Formula	Symmetry	Functional	Result
Li2(SH)(SeH)	Pm	r2SCAN	electron density-of-states effective mass 0.61 m_0; N_C (300 K) 1.2e+19 cm^-3; energy separation between the two lowest conduction bands 0.35 eV; hole effective mass 1.0 m_0; density of states effective mass of holes 1.2 m_0; N_V (300 K) 3.3e+19 cm^-3
RbKAl2Br8	R-3	r2SCAN+rVV10	electron density-of-states effective mass 0.37 m_0; N_C (300 K) 5.7e+18 cm^-3; energy separation between the two lowest conduction bands 1.12 eV; hole effective mass 8.8 m_0; density of states effective mass of holes 15 m_0; N_V (300 K) 1.5e+21 cm^-3
InMnCsF6	Imma	r2SCAN+U	electron density-of-states effective mass 0.60 m_0; N_C (300 K) 1.2e+19 cm^-3; splitting between the lowest CB and the next like-spin CB 2.50 eV; hole effective mass 34 m_0; density of states effective mass of holes 18 m_0; N_V (300 K) 1.8e+21 cm^-3
CuTmS2	Pnma	r2SCAN	electron density-of-states effective mass 1.8 m_0; N_C (300 K) 6.2e+19 cm^-3; energy separation between the two lowest conduction bands 0.00 eV; hole effective mass 1.2 m_0; density of states effective mass of holes 1.1 m_0; N_V (300 K) 3e+19 cm^-3
Ba2MgMo4O22Se4	P1	r2SCAN+U	electron density-of-states effective mass 9.6 m_0; N_C (300 K) 7.5e+20 cm^-3; splitting between the lowest CB and the next like-spin CB 0.05 eV; opposite-spin CB edge relative to the overall CB minimum 0.04 eV; density of states effective mass of holes 11 m_0; N_V (300 K) 9.7e+20 cm^-3
C9H18ClNO2	P21	r2SCAN+rVV10	electron density-of-states effective mass 11 m_0; N_C (300 K) 9.6e+20 cm^-3; energy separation between the two lowest conduction bands 0.00 eV; hole effective mass 23 m_0; density of states effective mass of holes 18 m_0; N_V (300 K) 1.9e+21 cm^-3
ZrCaGeO5	C2/c	r2SCAN	electron density-of-states effective mass 0.55 m_0; N_C (300 K) 1e+19 cm^-3; energy separation between the two lowest conduction bands 0.52 eV; hole effective mass 1.4 m_0; density of states effective mass of holes 5.6 m_0; N_V (300 K) 3.3e+20 cm^-3
Cs4P2Se6·4H2O	Pnnm	r2SCAN	electron density-of-states effective mass 1.2 m_0; N_C (300 K) 3.4e+19 cm^-3; energy separation between the two lowest conduction bands 0.00 eV; hole effective mass 1.8 m_0; density of states effective mass of holes 2.3 m_0; N_V (300 K) 8.6e+19 cm^-3
U2AgNa2Se6	C2/m	r2SCAN+rVV10	electron density-of-states effective mass 3.2 m_0; N_C (300 K) 1.5e+20 cm^-3; splitting between the lowest CB and the next like-spin CB 0.02 eV; hole effective mass 1.4 m_0; density of states effective mass of holes 2.3 m_0; N_V (300 K) 8.7e+19 cm^-3
LaAtCl2	P21/m	r2SCAN+rVV10	electron density-of-states effective mass 17 m_0; N_C (300 K) 1.7e+21 cm^-3; energy separation between the two lowest conduction bands 0.00 eV; hole effective mass 1.5 m_0; density of states effective mass of holes 3.4 m_0; N_V (300 K) 1.5e+20 cm^-3
HfCu2K2S4	C2/m	r2SCAN	electron density-of-states effective mass 0.74 m_0; N_C (300 K) 1.6e+19 cm^-3; energy separation between the two lowest conduction bands 1.50 eV; hole effective mass 0.90 m_0; density of states effective mass of holes 2.1 m_0; N_V (300 K) 7.4e+19 cm^-3
InCaLiN2	P21/c	r2SCAN	electron density-of-states effective mass 0.23 m_0; N_C (300 K) 2.7e+18 cm^-3; energy separation between the two lowest conduction bands 1.61 eV; hole effective mass 1.0 m_0; density of states effective mass of holes 1.3 m_0; N_V (300 K) 3.8e+19 cm^-3